compound; space group; system; theory; result
Ge3Sn2SiN8; #6; +2% strain applied along the [100] axis; PBEsol; electron effective mass m* 0.23 m₀
In3GaP2As2; #115; -; PBEsol; "c33 92.70 GPa; c44 41.37 GPa; Poisson's ratio (Voigt–Reuss–Hill average) 0.284; HV (empirical estimate) 4.827 GPa; polycrystalline P-wave velocity 4.543 km s⁻¹; transverse elastic wave velocity in the polycrystal 2.497 km s⁻¹"